Task: estimate the transition-state theory with Eckart tunneling on r²SCAN-D4//ωB97X-D3(BJ) result for the protonolysis reaction GeH4(g) + HCOOH(g) → GeH3OCHO(g) + H2(g) (remark: the same calculation in ωB97M-V missed its lab check on rates).
Answer: log₁₀[k∞(100 °C)/(cm³ molec⁻¹ s⁻¹)] -31.7, log₁₀[k∞(200 °C)/(cm³ molec⁻¹ s⁻¹)] -27.7, log₁₀[k∞(300 °C)/(cm³ molec⁻¹ s⁻¹)] -25.1 and log₁₀[k∞(400 °C)/(cm³ molec⁻¹ s⁻¹)] -23.2